DFT-r2SCAN run on CuNi4Y2P3 (P-4m2), neutral copper-on-nickel antisite (CuNi) (site 3 of 3), periodic cell with 40 atoms finished: mean density of states in a window of roughly ±0.4 eV centred on E_F = 0.502 states/eV per atom